Simulation summary

| Compound | Space group | Case | Method | Remark | Result |
|---|---|---|---|---|---|
| kyanite (Al2SiO5) | P-1, No. 2 | Al_i | HSE06 | further charges may be stable | ε(+3/+1) − E_v 4.95 eV; E_c − ε(+3/+1) 2.77 eV; ε(+1/0) − E_v 7.63 eV; E_c − ε(+1/0) 0.09 eV |
| Ag2MgSnS4 | I-4 | N on S's site | HSE06 | - | ε(0/-1) − E_v 0.72 eV; E_c − ε(0/-1) 1.20 eV |
| strontium gallate | P21/c, No. 14 | H_i | HSE06 | - | ε(+1/-1) − E_v 3.97 eV; E_c − ε(+1/-1) 0.60 eV |
| zinc-blende cadmium sulfide | F-43m, No. 216 | H_i | r2SCAN with HSE06 band edges | further charges may be stable | ε(+1/-1) − E_v 2.04 eV; E_c − ε(+1/-1) 0.07 eV |
| strontium trisulfide | Aea2, No. 41 | N_S, site 8b at 0.14 0.17 0.64 | HSE06 | further charges may be stable | ε(0/-1) − E_v 1.06 eV; E_c − ε(0/-1) 0.96 eV |
| beta-gallium oxide | - | W_Ga, site 4i at 0.34 0 0.19 | DD-RSH-CAM | - | ε(+3/+2) − E_v 2.44 eV; E_c − ε(+3/+2) 3.29 eV; ε(+2/+1) − E_v 3.57 eV; E_c − ε(+2/+1) 2.16 eV; ε(+1/0) − E_v 4.69 eV; E_c − ε(+1/0) 1.04 eV |
| calcium stannate | Pnma, No. 62 | Sn_Ca | HSE06 | further charges may be stable | ε(+2/0) − E_v 3.17 eV; E_c − ε(+2/0) 1.02 eV |
| Mg5BaAs4 | P-3m1, No. 164 | Nd_Ba | r2SCAN with HSE06 band edges | 4f levels left out | ε(+1/0) − E_v 1.37 eV; E_c − ε(+1/0) 0.02 eV |